When the (010) surface of RbBa2TaO5 (Immm) (12.9 Å thick film) is calculated with LDA (remark: doubtful: it includes the strain energy of another functional's geometry), the surface energy is 0.90 J/m².